crystal, symmetry, functional, result
Hf-Mn-Al compound Hf2MnAl3, "R-3m, rhombohedral", DFT-r2SCAN, absolute value of the nuclear quadrupole coupling constant of manganese 7.50 MHz; highest ν_NQR(Mn) 2.22 MHz; electric field gradient Vzz at Al -1.74 ×10²¹ V/m²; EFG asymmetry parameter η at the Al site 0.16; absolute value of the nuclear quadrupole coupling constant of aluminum 6.18 MHz; highest ν_NQR(Al) 1.84 MHz
Sr-In-Al compound Sr3In2Al2, "Immm, orthorhombic", DFT-r2SCAN, orbital-resolved DOS at EF for Sr 4d (eV⁻¹ per Sr atom) 0.50; orbital-resolved DOS at EF for In 5s (eV⁻¹ per In atom) 0.010; orbital-resolved DOS at EF for In 5p (eV⁻¹ per In atom) 0.71; orbital-resolved DOS at EF for Al 3p (eV⁻¹ per Al atom) 0.60
Mg2Al3CrS8, R-3m, r2SCAN shifted to the HSE06 gap, direct optical absorption onset E_onset at 1 μm⁻¹ 3.36 eV; theoretical absorption edge offset above Eg 0.31 eV; direct optical absorption onset E_onset at 10 μm⁻¹ 3.67 eV; direct absorption coefficient at 589 nm 0.00 per μm; ideal solar cell efficiency for a 0.5 μm thick absorber with direct absorption only 1.8 %
Y-Mg-Al compound Y3MgAl, "Cmcm, orthorhombic", DFT-r2SCAN, absolute value of the nuclear quadrupole coupling constant of aluminum 0.277 MHz; highest ν_NQR(Al) 0.082 MHz